{"formula": "TiPa₂Li₃Se₆", "sg": "#12", "xc": "DFT (r2SCAN)", "largest local spin moment inside an integration sphere [μ_B]": 1.34}